Computed values

| Crystal | Theory | Remark | Result |
|---|---|---|---|
| isolated Mo adatom on Ru(0001) covered with 0.25 ML of I | r2SCAN+rVV10 | the slab's magnetism may be an artefact; the added element's arrangement is assumed | distance to the nearest Ru atom (at its lowest site) 2.28 Å; height above the clean surface's outermost atom (at its lowest site) -0.53 Å; Bader charge (at its lowest site) 0.55 e; magnitude of its Hirshfeld spin moment (at its lowest site) 0.00 μB |
| a single W adatom on Cu(111) with Ru in a quarter of its top layer | GGA-PBEsol | the added element's arrangement is assumed | distance to the nearest Ru atom (at the easiest hop's saddle) 2.25 Å; height above the clean surface's outermost atom (at the easiest hop's saddle) 1.42 Å; Bader charge (at the easiest hop's saddle) 0.52 e; magnitude of its Hirshfeld spin moment (at the easiest hop's saddle) 0.45 μB |